| Formula | Symmetry | Theory | Result |
|---|---|---|---|
| orthorhombic TbPdGe | Imm2, No. 44 | DFT-r2SCAN | number of 4p electrons per germanium atom in filled states 3.0; occupied Ge 4p band center relative to the Fermi level -2.82 eV |
| tetragonal BaPd₄In₆ | I4̄2m, No. 121 | DFT-r2SCAN | number of 5p electrons per barium atom in filled states 5.9; occupied Ba 5p band center relative to the Fermi level -13.54 eV; number of 4d electrons per palladium atom in filled states 9.3; occupied Pd 4d band center relative to the Fermi level -3.15 eV; number of 5s electrons per indium atom in filled states 1.3; occupied In 5s band center relative to the Fermi level -5.28 eV |
| Y2Si | Pnma | DFT-r2SCAN | number of 4d electrons per yttrium atom in filled states 2.1; occupied Y 4d band center relative to the Fermi level -1.93 eV; number of 3p electrons per silicon atom in filled states 3.2; occupied Si 3p band center relative to the Fermi level -2.35 eV |
| Y4CoRh3 | P4/mmm | DFT-r2SCAN | number of 4d electrons per yttrium atom in filled states 2.1; occupied Y 4d band center relative to the Fermi level -2.29 eV; number of 3d electrons per cobalt atom in filled states 7.8; occupied Co 3d band center relative to the Fermi level -1.79 eV; number of 4d electrons per rhodium atom in filled states 8.4; occupied Rh 4d band center relative to the Fermi level -2.41 eV |
| YScNiCu | F-43m | DFT-r2SCAN | number of 3d electrons per copper atom in filled states 9.7; occupied Cu 3d band center relative to the Fermi level -3.35 eV |
| KYCdBr6 | P-31c | r2SCAN+rVV10 | number of 3p electrons per potassium atom in filled states 6.0; normalized first moment of the occupied K 3p projected density of states about the VBM -11.59 eV; number of 4d electrons per yttrium atom in filled states 1.6; number of 4d electrons per cadmium atom in filled states 10; normalized first moment of the occupied Cd 4d projected density of states about the VBM -6.77 eV; number of 4p electrons per bromine atom in filled states 5.5 |
| orthorhombic La₃Zn₉Al₂ | Immm, No. 71 | DFT-r2SCAN | number of 3p electrons per aluminum atom in filled states 2.9; occupied Al 3p band center relative to the Fermi level -3.08 eV |
| monoclinic HfZrTiPd₄As₄ | Pm, No. 6 | DFT-r2SCAN | number of 4d electrons per palladium atom in filled states 9.2; occupied Pd 4d band center relative to the Fermi level -3.76 eV; number of 4s electrons per arsenic atom in filled states 1.6; occupied As 4s band center relative to the Fermi level -12.00 eV; number of 4p electrons per arsenic atom in filled states 3.7; occupied As 4p band center relative to the Fermi level -4.11 eV |